Calculated properties

Compound	Symmetry	System	Theory	Remark	Energy of formation [eV per atom]
C12H8AgN5O3	C2	-	MACE-MPA-0 (machine-learned potential)	doubtful: it includes the strain energy of another functional's geometry	-0.07
SnLu2Te	I-42d	-	r²SCAN	-	-0.56
Cd3PbSe2S2	P1	P1 order with 50% unlike pairs	rev-vdW-DF2	doubtful: it includes the strain energy of another functional's geometry	-0.55
C20H14N2O2	P-1	-	SevenNet-l3i5+D3(BJ) (machine-learned potential)	-	-0.12
In2CaO4	I4/mmm	-	HSE06	doubtful: it includes the strain energy of another functional's geometry	-1.86
AuAgFe4Y6	I4/mmm	-	GAM	doubtful	0.08
NpSb	Fm-3m	-	r²SCAN	-	-0.82
C26H17F2NO4	P-1	-	r²SCAN+D3(BJ)	doubtful: it includes the strain energy of another functional's geometry	-0.26
Sc4YN5	I4/m	-	PBEsol	-	-2.01
Ni4VHfSi4	Cmmm	-	LDA	doubtful: it includes the strain energy of another functional's geometry	-0.62
ordered GaSb0.5P0.5As	P3m1	-	PBEsol+D3	doubtful: it includes the strain energy of another functional's geometry	-0.07
ZnSiCl6	R-3	-	PET-MAD-S 1.6 (machine-learned potential)	-	-1.12
TlIF6	R-3m	-	WC	-	-1.63
Ta2W3Pb	Cmmm	-	BEEF-vdW	-	0.42
Cu7Rh	Fm-3m	-	PBEsol	-	0.01
Au3ScO6	P-1	-	SCAN+rVV10	-	-1.24